Computed values

Q: What does r2SCAN+rVV10 give for the band of the Si-H stretch of SiH bonded to Ge and two Si (one mode per cell) beside the reacting site before the step SiH2Cl2(g) → SiH2Cl* + Cl* (at two bonded surface atoms (bare Ge and bare Ge)) on otherwise H-covered Si(110) (1.3 nm² cell)?
A: The avg. bond length (stretching bonds) is 1.497 Å and the Cartesian interatomic force constant along the bond is 15.6 eV/Å².

Task: estimate the rev-vdW-DF2 result for the band of the antisymmetric N-C stretch of CH3 bonded to N (one mode per cell) at the reacting site after the step SiMe3(NMe2) → SiMe3* + NMe2* on pristine AlN(10-10) (cell area 0.9 nm²) (remark: the product may have lower forms).
Answer: avg. bond length (stretching bonds) 1.450 Å

Q: What does rev-vdW-DF2 give for the band of the Si-O stretch of OH bonded to Si (the higher in wavenumber of 2 such; one mode per cell) at the reacting site after the step Zn-O-H* + Hf(NMe2)4 → Zn-O-Hf(NMe2)3* + HNMe2 (earlier: ZnMe2 binds at O-H and loses Me as CH4, then H2O replaces the grafted group's Me with OH, releasing CH4) on OH-terminated α-cristobalite SiO2(101) with 4.9 single Si-OH groups per nm² (cell area 1.6 nm²) (remark: the product may have lower forms)?
A: The avg. bond length (stretching bonds) is 1.620 Å.

Q: What does rev-vdW-DF2 give for the band of the antisymmetric Si-N stretch of NH2 bonded to two Si (one mode per cell) at the reacting site after the step N-H* + MoCl5 → N-MoCl4* + HCl on β-Si3N4(0001) with NH2 and NH coverages of 6.0 and 6.0 nm⁻² (cell area 1.5 nm²) (remark: other bonds also changed, which the equation doesn't show; the product may have lower forms)?
A: The avg. bond length (stretching bonds) is 1.841 Å.